With PBEsol on r2SCAN geometries, we obtain for Ta-site Ir in amorphous Ir₄₅Ta₅₅ (mean over sites) (remark: not checked against measurements; a learned potential made the glass; only 2 sites gave a value) a substitution energy with bulk Ir and bulk Ta as reference states of -0.56 eV.

Calculations on Ti(NH₂)F₂ on N/Ti-terminated TiN(100) with optB88-vdW//rev-vdW-DF2 (remark: the same calculation in rev-vdW-DF2 missed its lab check) yield an E_form using solid Ti and HF, NH₃ and H₂ gases as references of -5.42 eV.

With PBE0-D3(BJ)//ωB97X-D3(BJ), we obtain for the appearance of H⁺ from gaseous SbHCl₂ under electron impact (co-products: SbCl₂ + 2 e⁻) (remark: not checked against measurements) a thermochemical threshold at 0 K of 16.13 eV.

Calculations on hexagonal Ni₃Sn with PBEsol (remark: not checked against measurements) yield a squared Drude plasma frequency (ħω_p)² along a of 10.9 eV² and a ħ²ω_p² (Drude, E ∥ c) of 26.9 eV².

Calculations on the dissociative attachment process e + BOCl → Cl + BO⁻ in the gas phase with r2SCAN-D4//ωB97X-D3(BJ) (remark: not checked against measurements) yield a thermochemical threshold at 0 K of 2.77 eV.

With optB88-vdW//rev-vdW-DF2, we obtain for the reaction N2* → 2 N* on Si-terminated CoSi2(111) precovered with 16.1 Si per nm² (1.12 nm² cell) (remark: the same calculation in rev-vdW-DF2 missed its lab check on clean surfaces' barriers; the surface itself rearranges) an activation barrier relative to the adsorbed reactant of 1.54 eV, a saddle-point energy with respect to the gaseous reactant of 1.43 eV and a transition-state destabilisation relative to the clean surface, both energies referenced to the gas (positive = less stable) of -0.57 eV.

With r2SCAN + dilute-defect thermodynamics, we obtain for Al on the Cu site (AlCu) in CuAl in C2/m (site of multiplicity 2 and symmetry 2/m, cell with β = 125°) (remark: not checked against measurements) an effective formation energy at 300 °C in the stoichiometric crystal of 0.47 eV, an effective formation energy at 300 °C with 0.2 at.% excess Al of -0.05 eV and an effective formation energy at 300 °C with 0.2 at.% excess Cu of 0.91 eV.

Calculations on AlCl₃/WC(0001) (W-terminated, clean) (coverage 1.14 per nm², intact) with r2SCAN+rVV10 (remark: at best metastable, as a reacted form is lower in r2SCAN+rVV10) yield a minimum Cl-W distance between adsorbate Cl and surface W of 2.76 Å, a minimum Al-W distance between adsorbate Al and surface W of 2.76 Å and a largest adsorption-induced change in Al-Cl bond length of 0.097 Å.

Calculations on the reaction star-C4* → CCC* + C* on Al-terminated θ-CuAl2(001) (star-C4: three bare carbon atoms around a fourth) with harmonic transition-state theory on RPBE//rev-vdW-DF2 (remark: the surface itself rearranges) yield a lg(k_fwd/s⁻¹) at 200 °C of 7.0, a lg(k_fwd/s⁻¹) at 300 °C of 8.1, a lg(k_fwd/s⁻¹) at 400 °C of 8.9 and a log₁₀(k_−1/s⁻¹), reverse step, per site with θ = 1 for each reacting adsorbate, T = 300 °C of -3.8.

With scalar-relativistic Hartree-Fock, we obtain for a pair of neutral Sc and Hf atoms in vacuum (lowest electronic state found, head-on collision, by centre-of-mass energy) (remark: not checked against measurements) an apsis of the collision at 300 eV of 0.841 Å, an apsis of the collision at 1000 eV of 0.611 Å and an apsis of the collision at 3000 eV of 0.4361 Å.

Calculations on an O atom (bonded to 3 In and 1 Ga; 3.97 Å from the defect) at interstitial H (charge +1; as a hydroxyl; nearest metals Zn at 2.4 Å, In at 2.5 Å, Ga at 2.5 Å, Ga at 2.5 Å and Zn at 2.6 Å) in amorphous 2:1:2 indium-gallium-zinc oxide with HSE06 on r2SCAN geometries (remark: such values missed their lab check; a learned potential made the glass) yield an oxygen-17 quadrupolar coupling C_Q of 2.89 MHz.

With rev-vdW-DF2, we obtain for the reaction CuO(iPr-amd)* → Cu(iPr-amd)* + O* on Cu(111) (iPr-amd: N,N'-diisopropylacetamidinate) (remark: the saddle has no imaginary mode on a rigid slab) a stretched Cu-O bond length in the TS geometry (bond breaking) of 2.56 Å, a Bader charge on the adsorbate in the transition state (net) of -0.95 e and a ΔE_ZPE‡ for the forward reaction of -0.03 eV.

Calculations on a Ga atom (bonded to 5 O; to 4 O without the defect; 2.96 Å from the defect) at interstitial H (charge +1; as a hydroxyl; nearest metals Zn at 2.5 Å, In at 2.6 Å, Ga at 3.0 Å, In at 3.0 Å and In at 3.2 Å) in amorphous InGaZnO4 with LAK on r2SCAN geometries (remark: such values missed their lab check; a learned potential made the glass; includes a lasting rearrangement of the glass) yield a nuclear quadrupole coupling constant C_Q of ⁷¹Ga of 29.8 MHz.

With CCSD(T)//ωB97X-D3(BJ), we obtain for the appearance of Cl⁺ from gaseous VO₂Cl under electron impact (co-products: VO₂ + 2 e⁻) (remark: not checked against measurements; some of this molecule's thresholds have a large triples correction) a thermochemical threshold at 0 K of 17.44 eV.

With r²SCAN, we obtain for oxygen-vacancy–fluorine complex near the amorphous SiO₂/amorphous InGaZnO₄ interface (model no. 2) (3.4 Å into the amorphous InGaZnO4 from interface 2) (remark: one site in one model; includes a wider rearrangement of the stack; a lower structure may be missing; not checked against measurements) an E_b (positive if bound) vs. interstitial F 7.0 Å into amorphous InGaZnO₄, E_F at the valence band maximum of amorphous InGaZnO₄ of 1.95 eV and a fluorine binding energy with respect to interstitial F 7.0 Å into amorphous InGaZnO₄ (positive = bound), Fermi level in the middle of the amorphous InGaZnO₄ band gap of 2.49 eV.

Calculations on a Zn dopant on a Si site (ZnSi) in TiSi₂ in Fddd (with a the shortest axis and c the longest) with RPBE (remark: not checked against measurements) yield a formation energy relative to the most stable Zn site in the extreme Ti-rich limit, where a native defect has zero formation energy of 0.00 eV, a formation energy relative to the most stable Zn site in the extreme Si-rich limit, where a native defect has zero formation energy of 1.94 eV and a relative formation energy of Zn (most stable site = 0) at chemical potentials midway between the two limits of 0.00 eV.

Calculations on RhF₅ in P2₁/c with RPBE//rev-vdW-DF2 (remark: not checked against measurements; open d shells are described poorly without a U) yield a formation free energy at 200 °C including harmonic vibrational contributions, with solid Rh and F₂ gas at 1 bar as reference states of -0.954 eV per atom, a formation free energy at 300 °C including harmonic vibrational contributions, with solid Rh and F₂ gas at 1 bar as reference states of -0.890 eV per atom and a formation free energy at 400 °C including harmonic vibrational contributions, with solid Rh and F₂ gas at 1 bar as reference states of -0.827 eV per atom.

With HSE06//r2SCAN+rVV10, we obtain for the removal of one surface atom as GeH(g) on initially bare Si0.5Ge0.5(100), with buckled dimers (p(2×2)), after adsorbing 4.9 HF per nm² (1.23 nm² cell) (remark: not checked against measurements; a rebuilt layer, which a real surface needn't reach; an upper bound; one random arrangement of the alloy) a removal energy of the most easily removed site found, with surface species providing any ligands of 4.64 eV.

With LAK on r2SCAN geometries, we obtain for an O vacancy (charge +1; the missing O was bonded to 2 Ga and 1 Zn; nearest metals Ga at 1.8 Å, Zn at 2.0 Å, Ga at 2.7 Å, Ga at 3.5 Å and Ga at 3.6 Å) in amorphous Ga-Zn oxide (Ga:Zn = 1:1) (remark: not checked against measurements; a learned potential made the glass; this form is never the stable one in HSE06) an rms width of the whole ESR spectrum from In, Ga and H hyperfine coupling of 108.3 mT, a standard deviation of the complete electron paramagnetic resonance line shape from hyperfine coupling to all indium, gallium and hydrogen nuclei but the single largest contributor of 1.2 mT and a participation ratio (PR) of the spin density as a fraction of a roughly 160-atom cell of 0.030.

With r2SCAN+rVV10, we obtain for a free-standing (110) film of 11 cation layers cut from zinc blende (F-43m) GaN (indexed on a 4.5 × 4.5 × 4.5 Å cell, bare) (remark: not checked against measurements; the k-mesh can miss a band edge) an ionisation potential averaged over the two faces of 5.98 eV, a mean of the top- and bottom-surface EAs of 4.08 eV and a calculated energy band gap (counting any surface states) of 1.90 eV.

Calculations on the reaction Si-O + H2O → Si-OH + H-O of one molecule with one Si-O bond in amorphous Si-O-C network in which 9% of the atoms are C and none are H (model stoichiometry Si₄₂C₁₀O₆₄) (at one 1.63 Å bond picked as typical, with the attacked Si bonded to 4 O, and the leaving O to 2 Si at an angle of 134° to the bond, with the molecule beside it, before it reacts) with r2SCAN+rVV10 (remark: the glass is a bond-switching model) yield a Bader charge on the attacked Si atom of 3.26 e, an AIM charge on the departing oxygen atom of -1.64 e, a q_Bader(O of the molecule) of -1.28 e and a Bader charge on the transferred H atom of 0.65 e.

Calculations on D022 HfGa₃ in I4/mmm ((100) top surface, current in that plane and perpendicular to [010], single crystal with fully diffuse surfaces) with r2SCAN + a Boltzmann size-effect model (remark: not checked against measurements; its bulk resistivity comes from a calculation that missed its lab check) yield a thin-film resistivity at 295 K and 5 nm thickness of 25.8 μΩ-cm, a thin-film resistivity at 295 K and 10 nm thickness of 19.3 μΩ-cm and a thin-film resistivity at 295 K and 20 nm thickness of 15.8 μΩ-cm.

Calculations on an Ag dopant on a Si site (AgSi) in β-Si₃N₄ with DD-RSH-CAM yield a nearest-neighbor Ag-N distance (charge state +1) of 1.93 Å, a silver displacement from the lattice site in the +1 charge state of 0.53 Å, a nearest-neighbor Ag-N distance (charge state 0) of 1.99 Å, a silver displacement from the lattice site in the 0 charge state of 0.17 Å, a nearest-neighbor Ag-N distance (charge state -1) of 2.01 Å and a silver displacement from the lattice site in the -1 charge state of 0.16 Å.

With r2SCAN+rVV10, we obtain for a Cl atom (in Cl4Si2; bonded to Si; Cl-Si 2.05 Å) of reacted Si2Cl6 (split into Cl4Si2 (on O and Zr) and 2 × Cl (on Zr)) on bare, unpassivated (1̄11) surface of the monoclinic polymorph of ZrO₂ (coverage 0.75 per nm²) (remark: other products may be lower) a height relative to the topmost heavy atom of the surface before adsorption of 2.2 Å.